Relaxed structures from a DFT study of Ti substituting for Cu at the coincidence interface of Al-terminated θ-CuAl2(001) with two sheets of graphene

They can include metastable forms and reference structures, such as a clean host or a free molecule. Learned potentials proposed many of the starting structures, and made any amorphous part.

A periodic cell (Al60C80Cu29Ti), relaxed in r2SCAN+rVV10 with the first 58 atoms held:
170
Lattice="5.9905 5.9905 0 -11.981 5.9905 0 -0.4196 -0.4196 19.7198" pbc="T T T"
C -1.664 1.918 14.944
C -3.055 2.309 14.935
C 0.729 2.502 14.941
C -0.66 2.914 14.92
C -5.859 3.106 14.927
C -7.25 3.51 14.918
C -1.061 4.307 14.917
C -2.451 4.716 14.936
C -7.655 4.902 14.927
C -9.041 5.315 14.938
C -0.06 5.302 14.94
C -5.254 5.507 14.93
C 3.722 5.499 14.941
C 2.335 5.91 14.925
C -2.864 6.102 14.932
C -4.254 6.506 14.918
C -9.45 6.704 14.92
C -10.842 7.105 14.925
C 1.934 7.302 14.92
C -8.452 7.706 14.935
C 0.545 7.71 14.938
C -4.659 7.897 14.932
C -6.044 8.309 14.936
C -2.257 8.504 14.942
C -8.843 9.097 14.944
C -6.454 9.7 14.917
C -7.846 10.1 14.92
C -5.459 10.701 14.94
C -1.261 0.516 14.996
C 1.737 3.51 14.996
C -3.456 3.708 14.985
C -4.858 4.113 14.963
C 1.332 4.911 14.953
C -6.648 5.902 14.963
C -11.84 6.102 14.953
C -0.46 6.701 14.998
C -1.862 7.109 14.981
C -7.053 7.305 14.985
C -3.652 8.898 14.981
C -4.059 10.301 14.998
Cu -1.098 0.675 17.244
Cu 1.895 3.673 17.244
Cu -3.961 3.789 17.232
Cu -6.971 6.799 17.232
Cu -0.973 6.787 17.231
Cu -3.974 9.788 17.231
Al -3.086 1.701 18.49
Al -6.033 2.825 18.484
Al -0.11 2.755 18.494
Al -7.935 4.728 18.484
Al -1.942 4.727 18.487
Al 3.975 4.66 18.494
Al -10.982 5.792 18.486
Al -4.933 5.828 18.483
Al 1.022 5.769 18.486
Al -9.06 7.675 18.49
Al -3.03 7.73 18.478
Al -6.034 8.819 18.487
Al 1.431 2.108 1.103
Al -1.547 3.204 1.096
Al -5.625 5.148 1.079
Al 0.339 5.117 1.105
Al -8.597 6.245 1.093
Al -2.648 6.234 1.096
Al 3.317 6.207 1.1
Al -4.515 8.148 1.085
Al 1.44 8.119 1.091
Al -7.545 9.218 1.09
Al -1.509 9.243 1.086
Al -5.628 11.102 1.103
Cu -0.621 1.151 2.292
Cu -3.593 4.165 2.258
Cu 2.381 4.162 2.294
Cu -6.554 7.199 2.315
Cu -0.596 7.16 2.301
Cu -3.539 10.206 2.281
Al -2.654 2.103 3.45
Al -1.548 5.097 3.446
Al -4.524 6.202 3.433
Al -10.502 6.268 3.428
Al -2.585 8.178 3.434
Al -5.612 9.289 3.389
Al -5.657 3.214 3.467
Al 0.35 3.17 3.479
Al 4.395 5.115 3.483
Al -7.496 5.205 3.497
Al 1.409 6.177 3.495
Al -8.577 8.158 3.477
Cu -3.636 4.125 4.633
Cu -0.612 1.145 4.693
Cu 2.349 4.146 4.693
Cu -0.633 7.159 4.707
Cu -6.487 7.271 4.742
Cu -3.492 10.296 4.699
Al -4.304 8.16 5.506
Al -5.592 11.089 5.699
Al -1.579 3.149 5.791
Al 0.243 5.072 5.834
Al -2.654 6.046 5.787
Al 3.328 6.142 5.85
Al 1.418 8.043 5.771
Al 1.422 2.083 5.851
Al -5.621 5.166 5.882
Al -8.472 6.342 5.897
Al -7.62 9.265 5.873
Al -1.572 9.227 5.964
Cu -3.615 3.97 7.061
Cu 2.22 4.153 7.141
Cu -0.601 0.936 7.199
Cu -0.828 7.106 7.188
Cu -3.677 10.078 7.228
Ti -6.029 7.557 7.369
Al -3.178 7.721 7.929
Al -10.295 6.357 8.043
Al -2.636 2.049 8.078
Al -5.746 3.106 8.077
Al 0.211 3.121 8.097
Al -1.65 4.977 8.144
Al -7.426 5.278 8.117
Al 1.27 6.289 8.064
Al -8.496 8.234 8.205
Al -6.044 10.134 8.181
Al 3.749 5.461 8.491
Al -4.699 5.562 8.464
C 1.113 1.112 11.648
C -3.08 2.309 11.647
C -4.474 2.713 11.642
C -0.683 2.908 11.643
C -2.076 3.312 11.639
C -7.275 3.508 11.642
C 0.32 3.911 11.644
C -2.48 4.705 11.631
C -3.875 5.11 11.641
C -9.071 5.305 11.638
C -0.084 5.304 11.634
C -10.463 5.709 11.639
C -1.477 5.709 11.624
C 0.919 6.307 11.638
C -4.279 6.504 11.646
C -1.882 7.102 11.627
C -3.275 7.507 11.634
C 0.513 7.701 11.634
C -0.88 8.106 11.631
C -3.679 8.899 11.633
C -5.072 9.303 11.64
C -2.676 9.902 11.634
C -5.476 10.696 11.648
C -1.282 0.512 11.667
C -0.279 1.515 11.652
C 2.116 2.115 11.655
C 1.712 3.507 11.658
C -4.879 4.106 11.651
C -6.272 4.511 11.658
C 2.716 4.51 11.667
C -6.675 5.904 11.661
C 2.312 5.903 11.661
C -8.067 6.308 11.651
C -5.672 6.908 11.656
C 3.315 6.907 11.665
C -8.472 7.701 11.656
C -6.075 8.3 11.652
C -7.468 8.704 11.661
C -7.872 10.096 11.672
C -6.869 11.1 11.669
Cu -1.041 0.722 19.616
Cu 1.949 3.729 19.619
Cu -3.996 3.766 19.596
Cu -6.986 6.769 19.613
Cu -1.014 6.76 19.613
Cu -3.986 9.767 19.598

A periodic cell (Al60C80Cu30), relaxed in r2SCAN+rVV10 with the first 58 atoms held:
170
Lattice="5.9905 5.9905 0 -11.981 5.9905 0 -0.4196 -0.4196 19.7198" pbc="T T T"
C -1.664 1.918 14.944
C -3.055 2.309 14.935
C 0.729 2.502 14.941
C -0.66 2.914 14.92
C -5.859 3.106 14.927
C -7.25 3.51 14.918
C -1.061 4.307 14.917
C -2.451 4.716 14.936
C -7.655 4.902 14.927
C -9.041 5.315 14.938
C -0.06 5.302 14.94
C -5.254 5.507 14.93
C 3.722 5.499 14.941
C 2.335 5.91 14.925
C -2.864 6.102 14.932
C -4.254 6.506 14.918
C -9.45 6.704 14.92
C -10.842 7.105 14.925
C 1.934 7.302 14.92
C -8.452 7.706 14.935
C 0.545 7.71 14.938
C -4.659 7.897 14.932
C -6.044 8.309 14.936
C -2.257 8.504 14.942
C -8.843 9.097 14.944
C -6.454 9.7 14.917
C -7.846 10.1 14.92
C -5.459 10.701 14.94
C -1.261 0.516 14.996
C 1.737 3.51 14.996
C -3.456 3.708 14.985
C -4.858 4.113 14.963
C 1.332 4.911 14.953
C -6.648 5.902 14.963
C -11.84 6.102 14.953
C -0.46 6.701 14.998
C -1.862 7.109 14.981
C -7.053 7.305 14.985
C -3.652 8.898 14.981
C -4.059 10.301 14.998
Cu -1.098 0.675 17.244
Cu 1.895 3.673 17.244
Cu -3.961 3.789 17.232
Cu -6.971 6.799 17.232
Cu -0.973 6.787 17.231
Cu -3.974 9.788 17.231
Al -3.086 1.701 18.49
Al -6.033 2.825 18.484
Al -0.11 2.755 18.494
Al -7.935 4.728 18.484
Al -1.942 4.727 18.487
Al 3.975 4.66 18.494
Al -10.982 5.792 18.486
Al -4.933 5.828 18.483
Al 1.022 5.769 18.486
Al -9.06 7.675 18.49
Al -3.03 7.73 18.478
Al -6.034 8.819 18.487
Al 1.437 2.109 1.109
Al -1.546 3.215 1.099
Al -5.629 5.134 1.088
Al 0.341 5.121 1.11
Al -8.627 6.227 1.101
Al -2.636 6.23 1.102
Al 3.328 6.206 1.109
Al -4.529 8.125 1.1
Al 1.458 8.124 1.102
Al -7.543 9.212 1.099
Al -1.532 9.225 1.108
Al -5.642 11.104 1.109
Cu -0.608 1.169 2.295
Cu -3.587 4.179 2.286
Cu 2.389 4.163 2.296
Cu -6.581 7.173 2.284
Cu -0.591 7.174 2.292
Cu -3.586 10.169 2.291
Al -2.63 2.142 3.475
Al -5.62 3.212 3.477
Al 0.361 3.202 3.484
Al -7.548 5.142 3.475
Al -1.557 5.142 3.478
Al 4.423 5.133 3.483
Al -10.548 6.203 3.477
Al -4.552 6.207 3.468
Al 1.434 6.203 3.478
Al -8.619 8.132 3.474
Al -2.624 8.137 3.475
Al -5.619 9.202 3.475
Cu -0.596 1.174 4.691
Cu -3.589 4.175 4.68
Cu 2.394 4.174 4.692
Cu -6.586 7.171 4.679
Cu -0.596 7.172 4.69
Cu -3.588 10.164 4.688
Al -4.536 2.127 5.845
Al -1.537 3.226 5.839
Al -5.644 5.119 5.83
Al -8.635 6.224 5.842
Al -2.647 6.221 5.844
Al -4.538 8.114 5.841
Al -7.531 9.22 5.838
Al -5.639 11.108 5.848
Al 1.454 2.127 5.85
Al 0.346 5.124 5.85
Al 3.347 6.223 5.851
Al -1.541 9.216 5.851
Cu -0.588 1.176 7.143
Cu -3.591 4.172 7.127
Cu 2.398 4.181 7.142
Cu -6.59 7.169 7.126
Cu -0.599 7.171 7.145
Cu -3.589 10.16 7.14
Al -2.656 2.113 8.101
Al -5.666 3.258 8.095
Al 0.321 3.258 8.098
Al -7.506 5.099 8.096
Al -1.522 5.094 8.097
Al 4.483 5.088 8.097
Al -4.535 6.226 8.099
Al -10.481 6.253 8.093
Al 1.49 6.269 8.094
Al -8.653 8.105 8.1
Al -2.697 8.067 8.089
Al -5.662 9.233 8.099
C -0.334 1.322 11.615
C -1.726 1.726 11.616
C 0.669 2.326 11.616
C -4.527 2.521 11.616
C -5.92 2.926 11.615
C -2.131 3.121 11.615
C -3.524 3.525 11.616
C 0.265 3.719 11.617
C -1.128 4.123 11.619
C -6.324 4.318 11.621
C 2.66 4.318 11.614
C -7.717 4.722 11.616
C 1.269 4.722 11.614
C -3.928 4.917 11.616
C -5.322 5.321 11.618
C 3.664 5.321 11.615
C -10.517 5.517 11.614
C -1.532 5.516 11.613
C -11.911 5.921 11.615
C -2.926 5.921 11.618
C -8.121 6.116 11.616
C 0.865 6.116 11.613
C -9.514 6.52 11.619
C -0.529 6.52 11.613
C -5.725 6.715 11.616
C 3.26 6.714 11.62
C -7.118 7.119 11.615
C 1.868 7.119 11.619
C -3.33 7.313 11.621
C -4.722 7.717 11.618
C -9.919 7.912 11.62
C -0.933 7.912 11.613
C -2.326 8.316 11.613
C -7.522 8.512 11.615
C -8.916 8.916 11.615
C -5.126 9.111 11.613
C -6.519 9.515 11.618
C -2.73 9.71 11.613
C -4.122 10.114 11.613
C -6.923 10.907 11.618
Cu -1.041 0.731 19.619
Cu 1.95 3.73 19.62
Cu -3.998 3.766 19.607
Cu -6.994 6.763 19.605
Cu -1.005 6.763 19.612
Cu -3.997 9.755 19.611

A periodic cell (Al60C80Cu29Ti), relaxed in r2SCAN+rVV10 with the first 58 atoms held:
170
Lattice="5.9905 5.9905 0 -11.981 5.9905 0 -0.4196 -0.4196 19.7198" pbc="T T T"
C -1.664 1.918 14.944
C -3.055 2.309 14.935
C 0.729 2.502 14.941
C -0.66 2.914 14.92
C -5.859 3.106 14.927
C -7.25 3.51 14.918
C -1.061 4.307 14.917
C -2.451 4.716 14.936
C -7.655 4.902 14.927
C -9.041 5.315 14.938
C -0.06 5.302 14.94
C -5.254 5.507 14.93
C 3.722 5.499 14.941
C 2.335 5.91 14.925
C -2.864 6.102 14.932
C -4.254 6.506 14.918
C -9.45 6.704 14.92
C -10.842 7.105 14.925
C 1.934 7.302 14.92
C -8.452 7.706 14.935
C 0.545 7.71 14.938
C -4.659 7.897 14.932
C -6.044 8.309 14.936
C -2.257 8.504 14.942
C -8.843 9.097 14.944
C -6.454 9.7 14.917
C -7.846 10.1 14.92
C -5.459 10.701 14.94
C -1.261 0.516 14.996
C 1.737 3.51 14.996
C -3.456 3.708 14.985
C -4.858 4.113 14.963
C 1.332 4.911 14.953
C -6.648 5.902 14.963
C -11.84 6.102 14.953
C -0.46 6.701 14.998
C -1.862 7.109 14.981
C -7.053 7.305 14.985
C -3.652 8.898 14.981
C -4.059 10.301 14.998
Cu -1.098 0.675 17.244
Cu 1.895 3.673 17.244
Cu -3.961 3.789 17.232
Cu -6.971 6.799 17.232
Cu -0.973 6.787 17.231
Cu -3.974 9.788 17.231
Al -3.086 1.701 18.49
Al -6.033 2.825 18.484
Al -0.11 2.755 18.494
Al -7.935 4.728 18.484
Al -1.942 4.727 18.487
Al 3.975 4.66 18.494
Al -10.982 5.792 18.486
Al -4.933 5.828 18.483
Al 1.022 5.769 18.486
Al -9.06 7.675 18.49
Al -3.03 7.73 18.478
Al -6.034 8.819 18.487
Al 1.435 2.11 1.117
Al -1.554 3.201 1.114
Al -5.645 5.135 1.079
Al 0.341 5.098 1.097
Al -8.626 6.241 1.087
Al -2.636 6.225 1.088
Al 3.343 6.205 1.123
Al -4.524 8.136 1.083
Al 1.468 8.107 1.075
Al -7.542 9.225 1.1
Al -1.529 9.217 1.075
Al -5.625 11.114 1.118
Cu -0.575 7.145 2.244
Cu -0.596 1.165 2.321
Cu -3.603 4.179 2.289
Cu 2.386 4.164 2.299
Cu -6.575 7.2 2.275
Cu -3.565 10.181 2.302
Al -5.615 3.193 3.404
Al -1.547 5.094 3.446
Al -7.512 5.185 3.44
Al -2.643 8.094 3.373
Al -2.621 2.134 3.495
Al 0.372 3.18 3.506
Al 4.42 5.149 3.504
Al -10.533 6.2 3.501
Al -4.55 6.232 3.46
Al 1.438 6.208 3.471
Al -8.628 8.14 3.496
Al -5.6 9.244 3.458
Cu -0.608 7.108 4.638
Cu -0.577 1.159 4.742
Cu -3.613 4.151 4.677
Cu 2.38 4.187 4.688
Cu -6.579 7.244 4.668
Cu -3.521 10.177 4.72
Al -1.357 9.242 5.47
Al 0.297 5.14 5.845
Al -5.593 5.3 5.818
Al -2.69 6.194 5.762
Al -4.539 8.171 5.834
Al -7.521 9.313 5.803
Al 1.462 2.158 5.908
Al -1.595 3.219 5.869
Al -8.573 6.268 5.877
Al 3.321 6.256 5.855
Al 1.357 8.105 5.868
Al -5.502 11.122 5.927
Cu -3.775 4.106 7.136
Cu 2.326 4.276 7.142
Cu -6.538 7.344 7.111
Cu -0.552 1.192 7.214
Cu -0.81 7.268 7.153
Ti -3.066 9.947 7.328
Al -6.259 3.553 7.937
Al -2.661 2.101 8.139
Al 0.248 3.341 8.106
Al -1.677 5.074 8.113
Al 4.442 5.108 8.098
Al -10.352 6.23 8.128
Al 1.363 6.376 8.093
Al -8.558 8.381 8.169
Al -5.53 9.396 8.158
Al -3.061 7.516 8.284
Al -4.962 5.835 8.432
Al -7.698 5.823 8.55
C -1.266 0.546 11.648
C 1.129 1.146 11.645
C -0.263 1.55 11.644
C -3.063 2.343 11.637
C -4.457 2.748 11.64
C -0.667 2.942 11.64
C -2.06 3.347 11.639
C 1.729 3.542 11.646
C 0.336 3.946 11.638
C 2.732 4.545 11.646
C -2.465 4.739 11.642
C -0.068 5.339 11.633
C -10.448 5.743 11.649
C -1.461 5.743 11.635
C 2.329 5.938 11.638
C 0.935 6.342 11.627
C 3.332 6.94 11.643
C -1.865 7.137 11.646
C 0.531 7.736 11.632
C -0.862 8.14 11.642
C 2.132 2.15 11.651
C -7.257 3.541 11.659
C -4.861 4.139 11.661
C 4.124 4.141 11.653
C -6.254 4.543 11.672
C -3.857 5.144 11.662
C 5.128 5.145 11.652
C -9.056 5.337 11.658
C -6.657 5.937 11.675
C -8.052 6.342 11.658
C -4.262 6.537 11.674
C -5.654 6.942 11.678
C -3.258 7.541 11.665
C -8.456 7.737 11.658
C -6.059 8.334 11.663
C -7.452 8.739 11.658
C -3.663 8.933 11.665
C -5.056 9.338 11.659
C -2.66 9.935 11.662
C -5.461 10.73 11.654
Cu -1.038 0.73 19.626
Cu 1.955 3.731 19.621
Cu -4.002 3.769 19.611
Cu -6.991 6.766 19.6
Cu -0.999 6.754 19.582
Cu -3.996 9.762 19.614

A periodic cell (Al60C80Cu30), relaxed in r2SCAN+rVV10 with the first 58 atoms held:
170
Lattice="5.9905 5.9905 0 -11.981 5.9905 0 -0.4196 -0.4196 19.7198" pbc="T T T"
C -1.664 1.918 14.944
C -3.055 2.309 14.935
C 0.729 2.502 14.941
C -0.66 2.914 14.92
C -5.859 3.106 14.927
C -7.25 3.51 14.918
C -1.061 4.307 14.917
C -2.451 4.716 14.936
C -7.655 4.902 14.927
C -9.041 5.315 14.938
C -0.06 5.302 14.94
C -5.254 5.507 14.93
C 3.722 5.499 14.941
C 2.335 5.91 14.925
C -2.864 6.102 14.932
C -4.254 6.506 14.918
C -9.45 6.704 14.92
C -10.842 7.105 14.925
C 1.934 7.302 14.92
C -8.452 7.706 14.935
C 0.545 7.71 14.938
C -4.659 7.897 14.932
C -6.044 8.309 14.936
C -2.257 8.504 14.942
C -8.843 9.097 14.944
C -6.454 9.7 14.917
C -7.846 10.1 14.92
C -5.459 10.701 14.94
C -1.261 0.516 14.996
C 1.737 3.51 14.996
C -3.456 3.708 14.985
C -4.858 4.113 14.963
C 1.332 4.911 14.953
C -6.648 5.902 14.963
C -11.84 6.102 14.953
C -0.46 6.701 14.998
C -1.862 7.109 14.981
C -7.053 7.305 14.985
C -3.652 8.898 14.981
C -4.059 10.301 14.998
Cu -1.098 0.675 17.244
Cu 1.895 3.673 17.244
Cu -3.961 3.789 17.232
Cu -6.971 6.799 17.232
Cu -0.973 6.787 17.231
Cu -3.974 9.788 17.231
Al -3.086 1.701 18.49
Al -6.033 2.825 18.484
Al -0.11 2.755 18.494
Al -7.935 4.728 18.484
Al -1.942 4.727 18.487
Al 3.975 4.66 18.494
Al -10.982 5.792 18.486
Al -4.933 5.828 18.483
Al 1.022 5.769 18.486
Al -9.06 7.675 18.49
Al -3.03 7.73 18.478
Al -6.034 8.819 18.487
Al 1.437 2.109 1.11
Al -1.546 3.215 1.099
Al -5.629 5.134 1.089
Al 0.341 5.121 1.11
Al -8.628 6.227 1.101
Al -2.636 6.23 1.102
Al 3.328 6.206 1.11
Al -4.53 8.125 1.101
Al 1.458 8.124 1.102
Al -7.543 9.212 1.099
Al -1.532 9.226 1.108
Al -5.642 11.104 1.109
Cu -0.608 1.169 2.295
Cu -3.587 4.179 2.286
Cu 2.389 4.163 2.296
Cu -6.581 7.173 2.285
Cu -0.591 7.174 2.292
Cu -3.587 10.17 2.291
Al -2.63 2.142 3.475
Al -5.62 3.212 3.477
Al 0.361 3.202 3.485
Al -7.548 5.142 3.476
Al -1.557 5.142 3.478
Al 4.423 5.133 3.484
Al -10.548 6.204 3.477
Al -4.553 6.208 3.468
Al 1.434 6.203 3.478
Al -8.619 8.132 3.475
Al -2.624 8.137 3.474
Al -5.619 9.202 3.475
Cu -0.596 1.174 4.692
Cu -3.589 4.175 4.681
Cu 2.394 4.174 4.693
Cu -6.586 7.172 4.68
Cu -0.596 7.172 4.69
Cu -3.589 10.165 4.688
Al -4.536 2.127 5.844
Al -1.538 3.227 5.84
Al -5.644 5.119 5.831
Al -8.635 6.224 5.843
Al -2.647 6.221 5.844
Al -4.538 8.114 5.841
Al -7.531 9.22 5.84
Al -1.541 9.217 5.85
Al -5.639 11.109 5.848
Al 1.453 2.127 5.851
Al 0.346 5.125 5.85
Al 3.347 6.223 5.852
Cu -0.589 1.177 7.144
Cu -3.592 4.173 7.128
Cu 2.398 4.182 7.144
Cu -6.59 7.17 7.128
Cu -0.6 7.171 7.144
Cu -3.589 10.161 7.139
Al -2.658 2.113 8.102
Al -5.666 3.256 8.096
Al 0.319 3.26 8.098
Al -7.506 5.098 8.096
Al -1.523 5.097 8.098
Al 4.485 5.087 8.097
Al -4.532 6.228 8.098
Al -10.482 6.253 8.094
Al 1.488 6.269 8.094
Al -8.654 8.104 8.1
Al -2.695 8.07 8.09
Al -5.66 9.233 8.1
C -0.366 1.356 11.616
C -1.759 1.76 11.617
C 0.637 2.359 11.617
C -4.559 2.555 11.617
C -5.952 2.959 11.617
C -2.163 3.154 11.617
C -3.556 3.558 11.617
C 0.232 3.753 11.618
C -1.16 4.157 11.62
C -6.357 4.352 11.623
C 2.628 4.352 11.616
C -7.749 4.756 11.617
C 1.236 4.755 11.616
C -3.96 4.951 11.617
C -5.354 5.354 11.619
C 3.632 5.355 11.617
C -1.565 5.55 11.615
C -10.549 5.55 11.615
C -11.944 5.954 11.616
C -2.958 5.954 11.619
C -8.154 6.149 11.617
C 0.832 6.15 11.614
C -9.546 6.554 11.62
C -0.561 6.554 11.614
C -5.758 6.748 11.617
C 3.228 6.748 11.621
C -7.15 7.152 11.617
C 1.836 7.152 11.62
C -3.362 7.346 11.622
C -4.754 7.75 11.62
C -9.951 7.946 11.621
C -0.965 7.946 11.614
C -2.359 8.35 11.615
C -7.554 8.545 11.616
C -8.949 8.949 11.617
C -5.159 9.144 11.614
C -6.552 9.548 11.62
C -2.763 9.743 11.614
C -4.154 10.147 11.614
C -6.956 10.941 11.619
Cu -1.041 0.731 19.619
Cu 1.95 3.73 19.62
Cu -3.998 3.766 19.607
Cu -6.995 6.763 19.606
Cu -1.005 6.763 19.612
Cu -3.997 9.755 19.611

A slab (Al60C80Cu29Ti), relaxed in r2SCAN+rVV10 with the first 58 atoms held:
170
Lattice="5.9905 5.9905 0 -11.981 5.9905 0 0 0 29.23" pbc="T T F"
C -1.664 1.918 9.841
C -3.055 2.309 9.832
C 0.729 2.502 9.838
C -0.66 2.914 9.816
C -5.859 3.106 9.823
C -1.061 4.307 9.814
C -2.451 4.716 9.832
C -7.655 4.902 9.823
C 1.332 4.911 9.85
C -9.041 5.315 9.835
C -0.06 5.302 9.836
C -5.254 5.507 9.826
C 3.722 5.499 9.838
C 2.335 5.91 9.822
C -11.84 6.102 9.85
C -2.864 6.102 9.829
C -4.254 6.506 9.815
C -9.45 6.704 9.817
C -10.842 7.105 9.822
C 1.934 7.302 9.817
C -8.452 7.706 9.832
C 0.545 7.71 9.835
C -4.659 7.897 9.829
C -6.044 8.309 9.832
C -2.257 8.504 9.838
C -8.843 9.097 9.841
C -1.26 9.5 9.814
C -6.454 9.7 9.814
C -7.846 10.1 9.816
C -5.459 10.701 9.836
C 1.737 3.51 9.893
C -3.456 3.708 9.882
C -4.858 4.113 9.86
C -6.648 5.902 9.86
C 4.729 6.506 9.893
C -0.46 6.701 9.895
C -1.862 7.109 9.878
C -7.053 7.305 9.882
C -3.652 8.898 9.878
C -4.059 10.301 9.895
Cu -1.098 0.675 12.141
Cu 1.895 3.673 12.141
Cu -3.961 3.789 12.129
Cu -6.971 6.799 12.129
Cu -0.973 6.787 12.128
Cu -3.974 9.788 12.128
Al -3.086 1.701 13.387
Al -0.11 2.755 13.391
Al -7.935 4.728 13.38
Al -1.942 4.727 13.384
Al 3.975 4.66 13.391
Al -10.982 5.792 13.383
Al -4.933 5.828 13.38
Al 1.022 5.769 13.383
Al -9.06 7.675 13.387
Al -3.03 7.73 13.375
Al -6.034 8.819 13.384
Al -0.043 8.815 13.38
C -0.197 1.542 6.485
C -2.997 2.337 6.485
C -4.39 2.74 6.485
C -0.601 2.936 6.484
C -1.994 3.34 6.484
C 1.795 3.535 6.487
C 0.402 3.938 6.486
C -4.794 4.134 6.486
C -6.187 4.537 6.485
C 2.798 4.538 6.485
C -2.398 4.733 6.485
C -3.791 5.137 6.485
C -8.987 5.332 6.485
C -0.001 5.332 6.486
C -10.381 5.736 6.484
C -1.395 5.736 6.486
C -6.591 5.931 6.486
C 2.395 5.931 6.484
C -7.984 6.335 6.485
C 1.001 6.335 6.484
C -4.195 6.53 6.485
C 4.791 6.53 6.486
C -5.588 6.934 6.485
C 3.397 6.934 6.485
C -10.784 7.129 6.484
C -1.799 7.129 6.487
C -3.192 7.533 6.486
C -8.388 7.729 6.485
C 0.598 7.728 6.485
C -9.782 8.132 6.485
C -0.796 8.132 6.485
C -5.992 8.328 6.485
C -7.385 8.731 6.484
C -3.596 8.927 6.487
C -4.989 9.33 6.486
C -1.2 9.526 6.484
C -2.593 9.929 6.485
C -7.789 10.125 6.484
C -5.393 10.724 6.485
C -6.786 11.127 6.485
Cu -1.039 0.727 14.529
Cu 1.943 3.733 14.489
Cu -3.999 3.769 14.51
Cu -6.991 6.765 14.507
Cu -1.005 6.766 14.508
Cu -3.996 9.758 14.509
Al 1.014 1.684 15.71
Al -1.983 2.783 15.727
Al -6.039 4.73 15.712
Al -0.093 4.698 15.701
Al -9.037 5.809 15.7
Al -3.06 5.806 15.716
Al 2.897 5.794 15.7
Al -4.945 7.707 15.704
Al 1.034 7.718 15.721
Al -7.971 8.793 15.691
Al -1.947 8.81 15.722
Al -6.061 10.669 15.717
Cu -1.019 0.734 16.938
Cu -4.014 3.767 16.932
Cu 1.944 3.754 16.872
Cu -1.012 6.747 16.904
Cu -6.998 6.769 16.922
Cu -3.991 9.755 16.913
Al 3.982 4.72 18.037
Al -9.081 7.688 18.015
Al -3.046 1.73 18.125
Al -0.097 2.794 18.078
Al -7.947 4.738 18.084
Al -2.005 4.729 18.11
Al -10.949 5.777 18.117
Al -4.992 5.803 18.12
Al 1.026 5.789 18.079
Al -3.045 7.705 18.113
Al -6.008 8.809 18.061
Al -0.042 8.783 18.109
Cu -1.033 0.731 19.346
Cu 1.919 3.749 19.272
Cu -4.033 3.775 19.348
Cu -1.005 6.741 19.285
Cu -3.963 9.731 19.316
Cu -7.012 6.809 19.352
Al -7.899 8.997 20.102
Al 1.026 1.667 20.375
Al -0.072 4.656 20.449
Al -1.981 2.761 20.51
Al -6.073 4.827 20.547
Al 2.953 5.698 20.541
Al -9.007 5.766 20.465
Al -3.062 5.83 20.495
Al 1.074 7.657 20.466
Al -4.968 7.753 20.545
Al -1.893 8.799 20.452
Al -5.847 10.768 20.549
Cu -0.928 6.684 21.717
Cu -1.014 0.6 21.848
Cu 2.09 3.514 21.79
Cu -4.022 3.785 21.802
Cu -3.867 9.75 21.771
Ti -7.29 7.26 21.993
Al -7.644 10.072 22.584
Al -0.167 2.815 22.697
Al -1.952 4.701 22.75
Al 1.15 5.692 22.702
Al -0.077 8.759 22.721
Al -3.115 1.674 22.752
Al -7.793 4.762 22.787
Al -4.984 5.944 22.755
Al -2.819 7.721 22.806
Al -9.785 7.186 22.863
Al -5.392 8.575 23.258
Al -5.38 11.234 23.284
